Simulation summary

Compound & Symmetry & Theory & Heat of formation [eV per atom] \\
\hline
CaHf5Pd intermetallic & No. 12 & r²SCAN & -0.17 \\
HfO(NO3)2 & C2/c & r2SCAN+rVV10 & -1.25 \\